Computed values

GFN1-xTB (tight binding) gives VPd7 (I4/mmm) (uniaxially strained by +2% along [110], zero transverse strain) (remark: without LO-TO splitting) a highest zone-center phonon frequency of 196 cm-1.

PBEsol gives Hf2AlO (P63/mmc) a formation energy of -1.4 eV/atom.

PBE0 gives ZrSSe (P3m1) (external pressure of 4.5 GPa) a computed smallest direct gap of 2.437 eV.

PBEsol predicts that Pt3Sn4 (C2/m) has a bulk modulus of 119 GPa.

PBEsol+DMFT predicts that YPd2AgGa2 (P-3m1) has a largest lasting moment of a d shell in the paramagnet of 0.018 μB, a largest instantaneous moment of a d shell of 0.731 μB and a mass enhancement of the quasiparticles of 1.008.

rev-vdW-DF2 predicts that Ag3TaSSe3 (R3m) has a volume of 30 Å³/atom.

r2SCAN gives ScPtNi2 (P4/mmm) (external pressure of 10 GPa) a volume of 13 Å³/atom.

PBEsol gives PdO2 (Pa-3) a lowest optical phonon at the zone centre (negative if imaginary) of 108.4 cm⁻¹.

PET-OMAD-S (machine-learned potential) gives Ag2Al2Se3Te (C2) a bulk modulus of 55 GPa.

r2SCAN gives TiPdTe4 (P-3m1) (in the unit cell of PtPdTe4) a mean distance to the nearest neighbour of 2.740 Å and a mean distance from the Ti site to its 6 nearest neighbours of 2.801 Å.

PBEsol gives MgCd3SeTe3 (R3m) a bulk modulus of 42 GPa.

PET-MAD-S 1.6 (machine-learned potential) predicts that In4As3Sb (Pmm2) has a formation energy of -0.3 eV/atom.

PET-OMat-S (machine-learned potential) gives Ag2CdSnS2Se2 (C2) a formation energy of -0.4 eV/atom.

r2SCAN predicts that MgZn3Si2S8 (R-3m) has a formation energy of -0.8 eV/atom.

r2SCAN gives ZrNbP2 (R3m) a density of 5.882 g/cm³, a mean distance to the nearest neighbour of 2.546 Å, a lattice constant a of 3.585 Å, a lattice constant c of 18.73 Å and a mean distance from the Zr site to its 6 nearest neighbours of 2.632 Å.

GFN1-xTB (tight binding) gives AlB3P2As2 (P3m1) (-2% biaxial strain in the (0001) plane) a density of states within about 0.2 eV of the Fermi level of 0.107 states/eV per atom, an energy relative to the unstrained cell of 10.85 meV/atom and a mean in-plane stress, positive in tension of -5.664 GPa.

r2SCAN predicts that Na2LiPO4 (I-42m) has a computed smallest direct gap of 5.196 eV.

MS0 gives SnSi3 (P-3m1) (+3% [0001] uniaxial strain) a volume of 24 Å³/atom.

HSE06 gives AlGaV2O8 (Cm) a computed band gap of 3.9 eV.

r2SCAN predicts that Nb2W3Mo4 (P-3m1) ((0001) plane strained biaxially by -1%) has a lattice constant a of 4.447 Å, a lattice constant c of 8.416 Å, a density of 12.92 g/cm³, a mean distance to the nearest neighbour of 2.720 Å, a shortest distance from W to its first shell of neighbours of 2.711 Å and a longest distance from W to its first shell of neighbours of 3.174 Å.

r2SCAN predicts that Mg2CdS3 (Cc) has a volume of 24 Å³/atom.

HSE06 gives AuSnSb2 (Cmmm) (external pressure of 1 GPa) a computed band gap of 0.0 eV.

SCAN predicts that Sr2SSe (R3m) has a computed band gap of 2.8 eV.

HSE06+D3 predicts that YTeBr (Pmmn) ((001) plane strained biaxially by +1%) has a lowest optical phonon at the zone centre (negative if imaginary) of 48.93 cm⁻¹.